- Ni26Bi15S16 (Pm): r2SCAN+rVV10 G 20 GPa, Young's modulus (Y) 56 GPa
- hexagonal Ta4MoC5 (P63/mmc): DFT (r2SCAN) G 211 GPa, Young's modulus (Y) 524 GPa
- tetragonal ordered Zr3Ge0.5Si0.5 (P-4): DFT (r2SCAN) G 58 GPa, Young's modulus (Y) 149 GPa
- cubic Lu3Cu3Sb4 (I-43d): r2SCAN+rVV10 G 58 GPa, Young's modulus (Y) 144 GPa
- monoclinic ordered Sn0.25Ge0.75Se2O6 (P21/c): r2SCAN+rVV10 G 40 GPa, Young's modulus (Y) 98 GPa
- monoclinic Sc4Hf2C5 (C2/m): DFT (r2SCAN) G 106 GPa, Young's modulus (Y) 254 GPa
- EuAl3 (P63/mmc): DFT (r2SCAN) G 48 GPa, Young's modulus (Y) 115 GPa
- Bi9AuNb4W4O36 (Pm): DFT (r2SCAN) G 49 GPa, Young's modulus (Y) 120 GPa
- triclinic TiV19O20 (P-1): r2SCAN+U G 89 GPa, Young's modulus (Y) 231 GPa
- cubic La4NiAu3Pb4 (P-43m): DFT (r2SCAN) G 26 GPa, Young's modulus (Y) 69 GPa
- ScHgB (R-3m): DFT (r2SCAN) G 41 GPa, Young's modulus (Y) 108 GPa
- orthorhombic Mg4V2O9 (Ibam): r2SCAN+U G 25 GPa, Young's modulus (Y) 62 GPa
- hexagonal Sr2BeSiH2 (P63/mmc): r2SCAN+rVV10 G 37 GPa, Young's modulus (Y) 89 GPa
- CsTi11Bi3 (P-3m1): r2SCAN+rVV10 G 21 GPa, Young's modulus (Y) 56 GPa
- monoclinic Mo6Re (C2/m): DFT (r2SCAN) G 126 GPa, Young's modulus (Y) 330 GPa
- ZnMo2O7 (P21/c): DFT (r2SCAN) G 16 GPa, Young's modulus (Y) 39 GPa